Simulation summary

1. Ni₇Ta₆ (R3̄m, no. 166): HSEsol calculated energy gap 0.00 eV